Computed values

[(RPA+rSE)@PBEsol//r²SCAN+rVV10] bare SrO-terminated tetragonal SrTiO₃(001) after adsorption of 0.8 HBr per nm², reaction HBr(g) → HBr(surface, split or whole), surface area of 1.21 nm² per cell (remark: not checked against measurements; rSE may overbind here): average reaction energy from zero to this coverage = -2.56 eV
[RPBE//r²SCAN+rVV10] clean p(2×2)-reconstructed Ge(100) surface with asymmetric (buckled) dimers after uptake of 12.5 S atoms/nm², reaction 1/2 S2(g) → S(surface), surface area of 1.28 nm² per cell (remark: r2SCAN+rVV10 missed its lab check on metals; a rebuilt layer, which a real surface needn't reach): average reaction energy from zero to this coverage = -1.15 eV, interval-averaged reaction energy (coverage from 9.4/nm² to the current coverage) = -1.05 eV
[rev-vdW-DF2//r²SCAN+rVV10] C54-type TiSi₂(001), clean and reconstructed, after N adsorption at 3.8 nm⁻², reaction N(g) → N(surface), surface area of 1.57 nm² per cell (remark: not checked against measurements; a rebuilt layer, which a real surface needn't reach): average reaction energy from zero to this coverage = -6.71 eV
[RPBE//r²SCAN+rVV10] Mo(211) surface carrying 16.5 adsorbed nitrogen atoms per nm², with no termination before adsorption, reaction N(g) → N(surface), surface area of 0.97 nm² per cell (remark: r2SCAN+rVV10 missed its lab check; a rebuilt layer, which a real surface needn't reach; its electronic state is in doubt; r2SCAN+rVV10's magnetism here may be an artefact): average reaction energy from zero to this coverage = -5.83 eV
[HSE06//r²SCAN+rVV10] initially bare Si(111), with adatoms and rest atoms (2×2), after adsorbing 11.7 Cl per nm², reaction Cl(g) → Cl(surface), 1.53 nm² cell (remark: r2SCAN+rVV10 missed its lab check on metals; a rebuilt layer, which a real surface needn't reach): average reaction energy from zero to this coverage = -3.48 eV
[HSE06//r²SCAN+rVV10] originally adsorbate-free β-Si₃N₄(101̄0) with 1.5 × 10¹⁴ N atoms/cm² each replaced by 3 Br, reaction N(surface) + 3/2 Br2(g) → 3 Br(surface) + 1/2 N2(g), surface area of 1.32 nm² per cell (remark: not checked against measurements; a rebuilt layer, which a real surface needn't reach): average reaction energy from zero to this coverage = -5.69 eV
[r²SCAN+rVV10] Nb(110) surface carrying 9.8 adsorbed oxygen atoms per nm², with no termination before adsorption, reaction 1/2 O2(g) → O(surface), surface area of 0.92 nm² per cell (remark: this method missed its lab check): average reaction energy from zero to this coverage = -4.98 eV, interval-averaged reaction energy (coverage from 6.5/nm² to the current coverage) = -4.58 eV
[rev-vdW-DF2//r²SCAN+rVV10] Au(100) surface carrying 3.0 adsorbed hydrogen atoms per nm², with no termination before adsorption, reaction H(g) → H(surface), surface area of 1.34 nm² per cell (remark: r2SCAN+rVV10 missed its lab check): average reaction energy from zero to this coverage = -2.35 eV
[rev-vdW-DF2//r²SCAN+rVV10] Ir(100) surface carrying 3.4 adsorbed bromine atoms per nm², with no termination before adsorption, reaction 1/2 Br2(g) → Br(surface), surface area of 1.18 nm² per cell (remark: r2SCAN+rVV10 missed its lab check): average reaction energy from zero to this coverage = -2.01 eV, interval-averaged reaction energy (coverage from 0.9/nm² to the current coverage) = -2.00 eV
[rev-vdW-DF2//r²SCAN+rVV10] rearranged F-bearing amorphous Al₂O₃ surface in which 3.6 O atoms per nm² have each been replaced by 2 F, reaction O(surface) + 2 HF(g) → 2 F(surface) + H2O(g), surface area of 1.11 nm² per cell (remark: not checked against measurements; a rebuilt layer, which a real surface needn't reach; one patch of a glass that a learned potential made): interval-averaged reaction energy (coverage from 2.7/nm² to the current coverage) = -0.96 eV
[r²SCAN+rVV10] pristine monoclinic WO₃(001) slab after swapping 3.7 O atoms per nm² for 2 Br atoms each, reaction O(surface) + Br2(g) → 2 Br(surface) + 1/2 O2(g), surface area of 1.08 nm² per cell (remark: not checked against measurements): average reaction energy from zero to this coverage = 0.55 eV
[rev-vdW-DF2//r²SCAN+rVV10] Rh(111) surface carrying 8.0 adsorbed iodine atoms per nm², with no termination before adsorption, reaction I(g) → I(surface), surface area of 0.75 nm² per cell (remark: r2SCAN+rVV10 missed its lab check; r2SCAN+rVV10's magnetism here may be an artefact): average reaction energy from zero to this coverage = -2.56 eV
[HSE06//r²SCAN+rVV10] clean rutile SnO₂(110) surface after O → 2 Br exchange at 2.3 O sites per nm², reaction O(surface) + 2 HBr(g) → 2 Br(surface) + H2O(g), surface area of 1.29 nm² per cell (remark: not checked against measurements; sensitive to the slab's thickness): average reaction energy from zero to this coverage = -2.11 eV, interval-averaged reaction energy (coverage from 1.6/nm² to the current coverage) = -1.92 eV
[r²SCAN+rVV10] Ru(101̄0) surface carrying 13.1 adsorbed nitrogen atoms per nm², with no termination before adsorption, reaction 1/2 N2(g) → N(surface), surface area of 0.92 nm² per cell (remark: this method missed its lab check; a rebuilt layer, which a real surface needn't reach; r2SCAN+rVV10's magnetism here may be an artefact): average reaction energy from zero to this coverage = -0.35 eV, interval-averaged reaction energy (coverage from 8.7/nm² to the current coverage) = 0.32 eV
[r²SCAN+rVV10] NH₂/H-terminated GaN(101̄0) (NH₂ on every top Ga, H on every top N) with 1.0 NH₂ nm⁻² exchanged for Br, reaction NH2(surface) + 1/2 Br2(g) → Br(surface) + 1/2 N2(g) + H2(g), surface area of 0.99 nm² per cell (remark: not checked against measurements): average reaction energy from zero to this coverage = -0.75 eV
[RPA@PBEsol//r²SCAN+rVV10] initially bare bixbyite Y2O3(111), after replacing 1.5 O per nm² by S, reaction O(surface) + H2S(g) → S(surface) + H2O(g), 1.94 nm² cell (remark: not checked against measurements): average reaction energy from zero to this coverage = -0.21 eV
[RPBE//r²SCAN+rVV10] initially clean ZrN(100) with 2.4 nm⁻² of N replaced, each by 3 F, reaction N(surface) + 3 HF(g) → 3 F(surface) + NH3(g), surface area of 0.84 nm² per cell (remark: not checked against measurements): average reaction energy from zero to this coverage = -3.74 eV, interval-averaged reaction energy (coverage from 1.2/nm² to the current coverage) = -3.73 eV
[rev-vdW-DF2//r²SCAN+rVV10] Cl/AlN(101̄0) with 13.0 Cl atoms nm⁻² adsorbed on the originally clean surface, reaction 1/2 Cl2(g) → Cl(surface), surface area of 0.93 nm² per cell (remark: not checked against measurements; a rebuilt layer, which a real surface needn't reach): average reaction energy from zero to this coverage = -1.28 eV, interval-averaged reaction energy (coverage from 8.6/nm² to the current coverage) = -0.22 eV
[r²SCAN+rVV10] Pd(111) surface carrying 5.1 adsorbed fluorine atoms per nm², with no termination before adsorption, reaction F(g) → F(surface), surface area of 0.79 nm² per cell (remark: this method missed its lab check; its electronic state is in doubt; r2SCAN+rVV10's magnetism here may be an artefact): average reaction energy from zero to this coverage = -3.32 eV
[r²SCAN+rVV10] SiO₂(0001) α-quartz surface bearing 9.7 F atoms per square nanometre, after each of 0.7 O atoms per square nanometre was swapped for 2 F atoms, reaction O(surface) + 2 HF(g) → 2 F(surface) + H2O(g), surface area of 1.44 nm² per cell (remark: not checked against measurements): average reaction energy from zero to this coverage = -0.77 eV
[r²SCAN+rVV10] anatase TiO₂(001) after O-to-Br exchange of 7.0 O atoms/nm² (2 Br per O removed), starting from the clean surface, reaction O(surface) + 2 HBr(g) → 2 Br(surface) + H2O(g), surface area of 1.28 nm² per cell (remark: not checked against measurements; a rebuilt layer, which a real surface needn't reach; the starting surface has a lower form): average reaction energy from zero to this coverage = -0.94 eV, interval-averaged reaction energy (coverage from 5.5/nm² to the current coverage) = 0.01 eV
[RPBE//r²SCAN+rVV10] initially bare MgO(100) after substitution of 11.4 O/nm² by S, reaction O(surface) + 1/2 S2(g) → S(surface) + 1/2 O2(g), surface area of 1.41 nm² per cell (remark: not checked against measurements; a rebuilt layer, which a real surface needn't reach; the slab may be too thin): average reaction energy from zero to this coverage = 2.19 eV
[rev-vdW-DF2//r²SCAN+rVV10] initially bare InP(110), after adsorbing 8.2 I per nm², reaction I(g) → I(surface), 1.47 nm² cell (remark: r2SCAN+rVV10 missed its lab check on metals; a rebuilt layer, which a real surface needn't reach): average reaction energy from zero to this coverage = -2.22 eV
[r²SCAN+rVV10] diamond(100)-(2×1), with one H on each dimer atom, after adsorbing 7.9 O per nm², reaction O(g) → O(surface), 1.01 nm² cell (remark: this method missed its lab check on metals): average reaction energy from zero to this coverage = -4.70 eV
[r²SCAN+rVV10] W(110) surface carrying 1.2 adsorbed iodine atoms per nm², with no termination before adsorption, reaction 1/2 I2(g) → I(surface), surface area of 0.85 nm² per cell (remark: this method missed its lab check): average reaction energy from zero to this coverage = -2.75 eV
[rev-vdW-DF2//r²SCAN+rVV10] rearranged form of bare monoclinic ZrO2(001), after adsorbing 8.4 HF per nm², reaction HF(g) → HF(surface, split or whole), 1.07 nm² cell (remark: not checked against measurements; a rebuilt layer, which a real surface needn't reach): average reaction energy from zero to this coverage = -1.67 eV, interval-averaged reaction energy (coverage from 5.6/nm² to the current coverage) = -1.19 eV
[RPBE//r²SCAN+rVV10] O/RuAl(110) with 12.0 O atoms nm⁻² adsorbed on the originally clean surface, reaction 1/2 O2(g) → O(surface), surface area of 1.00 nm² per cell (remark: r2SCAN+rVV10 missed its lab check; a rebuilt layer, which a real surface needn't reach; r2SCAN+rVV10's magnetism here may be an artefact): interval-averaged reaction energy (coverage from 8.0/nm² to the current coverage) = -3.06 eV
[RPBE//r²SCAN+rVV10] (010) face of orthorhombic NiSi (Pnma, b shortest), initially bare, with oxygen adsorbed at an areal density of 14.2 atoms nm⁻², reaction H2O(g) → O(surface) + H2(g), surface area of 1.13 nm² per cell (remark: not checked against measurements; a rebuilt layer, which a real surface needn't reach; the starting surface has a lower form): average reaction energy from zero to this coverage = -1.11 eV
[HSE06//r²SCAN+rVV10] (1̄11) surface of monoclinic HfO₂, bare at first, then loaded with 6.9 HCl per nm², reaction HCl(g) → HCl(surface, split or whole), surface area of 1.31 nm² per cell (remark: not checked against measurements; a rebuilt layer, which a real surface needn't reach): interval-averaged reaction energy (coverage from 5.3/nm² to the current coverage) = -0.42 eV
[r²SCAN+rVV10] initially bare 4H-SiC(112̄0) after adsorption of 14.9 Cl per nm², reaction Cl(g) → Cl(surface), surface area of 1.07 nm² per cell (remark: this method missed its lab check on metals; a rebuilt layer, which a real surface needn't reach): average reaction energy from zero to this coverage = -3.24 eV
[r²SCAN+rVV10] initially bare Ag(111), after adsorbing 3.5 N per nm², reaction NH3(g) → N(surface) + 3/2 H2(g), 0.86 nm² cell (remark: this method missed its lab check; a rebuilt layer, which a real surface needn't reach): average reaction energy from zero to this coverage = 3.67 eV